orthorhombic RuCo3Si8 (Fmmm), neutral cobalt vacancy (site 1 of 2), 24-atom cell; GGA-PBEsol; D(E) averaged from about 0.4 eV below to about 0.4 eV above EF 0.400 states/eV per atom
CrRuIr6 (P4/mmm), Ag substituting for Ir (site 1 of 2), 1 in 24; r²SCAN-L; D(E) averaged from about 0.4 eV below to about 0.4 eV above EF 0.965 states/eV per atom; spin polarization P close to the Fermi level 6.19 %; net spin magnetisation per cell 7.578 μ_B; largest local spin magnetic moment μ_spin 2.338 μ_B
cubic Ti6Ir7Al16 (Fm-3m), neutral titanium vacancy, 29-atom cell; GGA-PBEsol; D(E) averaged from about 0.4 eV below to about 0.4 eV above EF 0.596 states/eV per atom
triclinic Ni12P5 (P-1), neutral nickel-on-phosphorus antisite (10-fold site), 34-atom cell; mBEEF; D(E) averaged from about 0.4 eV below to about 0.4 eV above EF 0.618 states/eV per atom
A15 Ti3Pt, molybdenum on the platinum site, 1 in 8; BEEF-vdW; D(E) averaged from about 0.4 eV below to about 0.4 eV above EF 1.326 states/eV per atom
Y5HfP6 (C2/m); r²SCAN+SOC; D(E) averaged from about 0.4 eV below to about 0.4 eV above EF 0.171 states/eV per atom
tetragonal TiPtAu (I4mm); HSEsol; D(E) averaged from about 0.4 eV below to about 0.4 eV above EF 0.303 states/eV per atom
Cu2GeSe3 (Cm), Co substituting for Ge, 1 in 5; GGA-PBEsol; D(E) averaged from about 0.4 eV below to about 0.4 eV above EF 0.312 states/eV per atom; spin polarization P close to the Fermi level 4.73 %; net spin magnetisation per cell 1.871 μ_B; largest local spin magnetic moment μ_spin 1.515 μ_B